Q: What does PET-OMAD-S (machine-learned potential) give for Al₅GaN₄As₂ (P3m1, #156) (-1.5% (0001) biaxial strain)?
A: The volume per atom is 14 Å^3/atom.

Q: What does DFT (LDA) give for RuIr2Co3 (P3m1)?
A: The N(E) within ~0.2 eV of EF is 1.103 states/eV per atom, the DOS spin polarization near EF is -6.26 % and the largest single-site spin moment (m_max) is 1.688 Bohr magnetons.

Task: estimate the MACE-MPA-0 (machine-learned potential) result for Al₃GaMg₂O₈ (Cm, #8) (+1.5% uniaxial strain parallel to [010]).
Answer: volume per atom 10 Å^3/atom

Q: What does DFT (LDA) give for NiAs-type NiTe (-1.5% (0001) biaxial strain)?
A: The frequency of the lowest Γ-point optical mode (negative values denote imaginary frequencies) is 119.4 cm^-1.